Simulation summary

- hydroxylated (111) surface of MgO with a bridging OH coverage of 13.1 nm⁻², Mg atom (in C5H5Mg; bonded to 5 C, and to 3 O of the surface) of the adsorbed product of the step O-H* + MgCp2 → O-Mg(C5H5)* + CpH, adsorbed at a surface density of 1.09 × 10¹⁴ per cm²: r²SCAN on r²SCAN+rVV10 geometries (remark: the product may have lower forms) Mg Bader charge (ground state) 1.66 e, Mg Bader charge (core-hole state, incl. hole charge) 2.22 e, Bader electrons gained by the adsorbate upon core-hole creation (overestimates the charge transfer) 0.23